At the r2SCAN meta-GGA level, Ti2CuZn3 (P63/mmc) shows a bulk modulus B0 of 126 GPa.
According to r2SCAN+rVV10, RuRhInSb4 (Pm) has a net spin moment of 0.00 μ_B/atom.